DFT results

PW91 run on LiBO2 [P21/c] finished: electron band mass = 0.62 m_e
PBEsol run on GaTe, two-dimensional crystal, constrained to the GaSe lattice finished: electron band mass = 0.27 m_e
PBEsol run on HfZr4O10 [I4/m], -0.75% biaxial strain in the (001) plane finished: electron band mass = 0.76 m_e
PBEsol+D3(BJ) run on Ga5AlN6 [#8], +4.5% equibiaxial strain in (100), other strain components zero finished: electron band mass = 0.13 m_e
mBJ run on Sc2AlN3 [#12] finished: electron band mass = 0.38 m_e
MS2 run on Ge3Si3N8 [P-6], +1.5% biaxial strain in the (0001) plane finished: electron band mass = 0.33 m_e
PBE+D3 run on In3GaSe2S2 [P3m1] finished: electron band mass = 0.11 m_e
rSCAN run on ordered Cd0.8Mg0.2Se [#119] finished: electron band mass = 0.12 m_e